| compound | symmetry | method | heat of formation [eV/atom] | lab value |
|---|---|---|---|---|
| GdLuCu2Ge2 | Pmn21 | r²SCAN | -0.70 | - |
| Ir2Ca2Li | C2/c | r²SCAN | -0.33 | - |
| LiCuCrO4 | I-4 | r²SCAN | -1.71 | - |
| K2AuO | Pnnm | r²SCAN | -0.92 | - |
| IrOsB | P2_13 | PBE | 0.21 | - |
| Al2ScBC | P6_3/mmc | r²SCAN | -0.35 | - |
| Os2Ta3Si3 | Cmcm | r²SCAN | -0.52 | - |
| MnTe (manganese telluride) | P4_222 | r²SCAN+rVV10 | -0.45 | MnTe (P63/mmc): formation enthalpy = -108.7 kJ/mol, or -0.5633 eV/atom (298 K) |
| PtYSi | Pnma | r²SCAN+rVV10 | -1.28 | - |
| VYNaO4 | P-42_1m | r²SCAN+U | -2.96 | - |
| Ag2PtCl6 (silver hexachloroplatinate) | P-31m | r²SCAN | -0.63 | Ag2PtCl6 (Fm-3m): formation enthalpy = -528 kJ/mol (298 K) |
| VO2 | Imma | r²SCAN+U | -2.43 | V2O4 (alpha, P21/c): formation enthalpy = -1427.2 kJ/mol (298 K) |